First-principles data

a-InGaZnO (In:Ga:Zn = 10:1:1), In atom (bonded to 5 O; 2.80 Å from the defect) at interstitial H (charge +1; as a hydroxyl; nearest metals In at 2.5 Å, In at 2.6 Å, In at 2.8 Å, In at 2.9 Å and In at 2.9 Å)
functional: r2SCAN
remark: not checked against measurements; a learned potential made the glass; the structure isn't a minimum in HSE06; includes a lasting rearrangement of the glass; without the cell's charged background, about 0.2 eV higher per unit of positive charge; with the core hole its sign may differ
initial-state In 1s core-level shift (CLS) from the mean In binding energy in the defect-free film: 0.01 eV
initial-state ΔBE(In 1s) vs. the same atom without the defect: 0.09 eV

the reaction CHC* → C2* + H* on Co(0001)
functional: rev-vdW-DF2
remark: this method missed its lab check
activation barrier relative to the adsorbed reactant: 1.22 eV

thermal ALD of PtSi on Si-terminated PtSi(011) (axes b < a < c) from Pt(MeCp)(CH3)3, then Si2H6, doses: 10 Pa for 2 s then 100 Pa for 10 s, with 5 s purges
functional: a mean-field microkinetic model on RPBE//rev-vdW-DF2 (worse than guessing on published processes)
remark: this model missed its lab check; growth from the precursor alone may be false; the model has no sink for the precursor's carbon, so any that stays limits growth; saturation is unsure, as dense layers rebuild the surface; no growth of PtSi; that may be false, as this functional puts deposition too far uphill
net number of Pt atoms deposited per unit area per cycle at 400 °C: 0.00 atoms/nm²
net number of Si atoms deposited per unit area per cycle at 400 °C: 0.00 atoms/nm²

GaN in the flat-layer P6_3/mmc-type hexagonal structure (planarity imposed), 25% of cation sites occupied by In, σ = 0, single SQS configuration, Ga₃₆In₁₂N₄₈
functional: LDA
remark: not checked against measurements
cell length a: 3.378 Å
c-axis length: 4.763 Å

Si(100)-(2×1), with one Cl on each dimer atom, etch step (*Si)2(*SiCl)SiCl + CF2(g) → (*Si)2SiCl-CF2-*SiCl (CF2 inserting into the Si-Si dimer bond), 1.18 nm² cell
functional: HSE06-D3(BJ)//r2SCAN+rVV10
remark: its k-points omit Γ, so the gap may be too wide
calculated E_gap (thin slab, incl. surface states, before reaction): 1.95 eV
E_HOMO − E_vac of the slab before reaction: -6.55 eV
lowest unoccupied level of the slab relative to the vacuum level before reaction: -4.60 eV
calculated HOMO–LUMO gap of the thin slab after the step (including surface states, any gaseous product removed): 2.03 eV
E_HOMO − E_vac of the slab (after the step, any gaseous product desorbed): -6.71 eV
bottom of the slab's unoccupied states relative to vacuum at the end of the step, with any evolved gas removed: -4.68 eV

Br-exchanged hydroxylated wurtzite ZnO(0001) (initially 5.6 bridging OH per nm², 3.7 OH per nm² converted to Br), reaction OH(surface) + 1/2 Br2(g) → Br(surface) + 1/2 O2(g) + 1/2 H2(g), 1.08 nm² supercell
functional: RPBE//r2SCAN+rVV10
remark: not checked against measurements; the polar slab has an unscreened field
integral reaction energy at this coverage, averaged from zero coverage: 0.70 eV

Al-V co-doped m-ZrO₂ (P21/c), 9.38 cat% Al and 9.38 cat% V, σ = 0, single SQS configuration, Zr₂₆Al₃V₃O₆₄
functional: PBEsol
remark: not checked against measurements
shortest lattice parameter of the pseudocubic cell: 5.083 Å
intermediate pseudocubic lattice constant: 5.085 Å
longest pseudocubic axis: 5.336 Å

lone copper adatom on a pseudomorphic Mo monolayer film on Ta(110)
functional: r2SCAN+rVV10
remark: this method missed its lab check on metal adatoms; the added element's arrangement is assumed
adatom binding energy relative to the free atom (negative = bound): -3.607 eV

amorphous phase of TiSi₂O₆, reaction Ti-O + H2O → Ti-OH + H-O of one molecule with one Ti-O bond, averaged over 3 representative bonds
functional: r2SCAN+rVV10
remark: this method missed its lab check on reaction energies; a learned potential made the glass; the search is unsure in glasses with a metal; at some sites the attacked bond doesn't fully break
E(product) − E(empty glass) − E(free molecule): -0.04 eV

Σ25 (534)[11-2] symmetric tilt grain boundary in CsCl-type NiAl
functional: PBEsol
remark: not checked against measurements
EGB: 1.086 J/m2

Mo (110), bare, reaction C4H10O3P* + H2O → BuPO3H2 + OH* at a full inhibitor layer of butylphosphonic acid (bound by BuPO3H2 → PC4H10O3* + ½ H2; 5.9 per nm²), surface cell area 1.54 nm²
functional: r2SCAN+rVV10
H–O separation at the saddle point for the bond that forms: 0.98 Å
O–H separation at the saddle point for the bond that breaks: 2.37 Å
O-Mo interatomic distance at the TS geometry (min. of 3 bonds broken in the reaction): 2.27 Å
longest of the 3 scissile O–Mo bond lengths in the TS geometry: 3.23 Å
TS imaginary frequency (lower bound): 219 cm⁻¹
zero-point energy correction to the transition-state energy relative to the separated reactants: 0.08 eV

a-In-Ga-O (cation ratio In:Ga = 1:5), O atom (bonded to 3 Ga; 3.87 Å from the defect) at interstitial H (charge +1; as a hydroxyl; nearest metals In at 2.4 Å, Ga at 2.5 Å, In at 2.6 Å, Ga at 3.0 Å and Ga at 3.4 Å)
functional: r2SCAN
remark: such values missed their lab check; a learned potential made the glass
¹⁷O quadrupole coupling constant (C_Q): 6.10 MHz
electric-field-gradient (EFG) asymmetry η: 0.33